Calculated properties

Formula & Symmetry & Case & Functional & Remark & ΔE$_{sub}$ [eV] \\
\hline
Cu$_2$Ti$_3$CrS$_8$ & R$\bar{3}$m & antimony dopant on a sulfur site (next to 1 Cu and 3 Ti), 1 out of 16 & DFT-PBEsol & not the ground state & 2.61 \\
Ti$_2$PS$_2$ & R$\bar{3}$m & hafnium dopant on a titanium site, 1 out of 14 & TM & doubtful: it includes the strain energy of another functional's geometry & -0.44 \\
Ga$_2$AlBAs$_4$ & Cm & sulfur dopant on an arsenic site (site 1 of 4), 1 out of 36 & DFT-r2SCAN & doubtful & -0.04 \\
FeIr$_3$ & Pm$\bar{3}$m & cadmium dopant on an iron site, 1 out of 8 & DFT-r2SCAN & doubtful & 1.48 \\
Sc$_4$Zn & I4/mmm & lithium dopant on a zinc site, 1 out of 5 & optPBE-vdW & - & 0.99 \\
Cd$_2$SSe & Pmm2 & bismuth dopant on a sulfur site (site 2 of 2), 1 out of 6 & DFT-HSE06 & doubtful: it includes the strain energy of another functional's geometry & 2.95 \\
WIr$_2$In & P4/mmm & aluminum dopant on an indium site, 1 out of 8 & SOGGA & - & -1.04 \\
Zr$_2$TiS$_3$Se$_3$ & - & tin dopant on a zirconium site (next to 3 S and 3 Se) in a sheet, 1 out of 6 & TM & doubtful: it includes the strain energy of another functional's geometry & 3.47 \\
stibnite Sb2S3 & Pnma & Ge substituting for S (2-fold site), 1 in 24 & DFT-HSE06 & doubtful: it includes the strain energy of another functional's geometry & 1.42 \\
GeS$_2$ & Fdd2 & indium dopant on a germanium site (site 1 of 2), 1 out of 12 & DFT (LDA) & doubtful: it includes the strain energy of another functional's geometry & 0.49 \\
MgHg$_3$Se$_4$ & I$\bar{4}$2m & indium dopant on a mercury site (site 1 of 2), 1 out of 12 & vdW-DF3-opt1 & - & -0.49 \\
MgCd4SeTe4 & Cm & S substituting for Te (site 3 of 4), 1 in 12 & DFT-r2SCAN & - & -0.77 \\